PBEsol+U predicts that MnZnF4 [P-1, triclinic] (remark: not the ground state) has a net spin moment of 0.83 μB per atom. DFT-PBEsol gives Ti3Ni4Ge2Si2 [Immm, orthorhombic] an electronic density of states near the Fermi level (within about 0.4 eV) of 0.559 states/eV per atom. SCAN gives chalcopyrite MgSiAs2 [I-42d] (-4.5% biaxial strain in the (100) plane) a mean atomic volume of 22.1 Å3/atom. DFT-r2SCAN gives KRuAlH6 [P312] an effective mass of electrons of 0.88 m_e. HSE06+D3(BJ) gives C8H9NSe [P-1] (at 1 GPa) a mean atomic volume of 9.6 Å3/atom. PET-OMAD-S+D3(BJ) (machine-learned potential) predicts that Be2ZnSe3 [Cc, monoclinic] has a mean atomic volume of 17.9 Å3/atom. SevenNet-l3i5 (machine-learned potential) predicts that SrBa2PbTe4 [P2/m, monoclinic] has a lowest Γ-point phonon frequency excluding acoustic modes (imaginary reported as negative) of 26.16 1/cm. DFT-r2SCAN gives NbNi8 [I4/mmm, tetragonal] an electronic density of states near the Fermi level (within about 0.2 eV) of 1.002 states/eV per atom, a spin polarisation near the Fermi level of -58.75 % and a maximum atom-resolved spin moment of 0.386 Bohr magnetons. DFT-r2SCAN gives GdAlH6 [R-3m] a lowest Γ-point phonon frequency excluding acoustic modes (imaginary reported as negative) of -170.9 1/cm. DFT-PBEsol predicts that ScTiRu6B [P42/mmc, tetragonal] has a mean atomic volume of 13.6 Å3/atom. DFT-PBEsol gives Li2TlAsS4 [I-42m] an elastic constant C33 of 33.88 GPa, an elastic constant C44 of 11.77 GPa, a median energy of optical excitations of 4.872 eV, a Poisson's ratio (Voigt–Reuss–Hill average) of 0.301, a longitudinal wave velocity of the polycrystalline aggregate of 3.523 km/s and a polycrystalline transverse sound velocity of 1.880 km/s. DFT-PBEsol gives MgZn3S2TeSe [Pm] a calculated band gap Eg of 1.09 eV.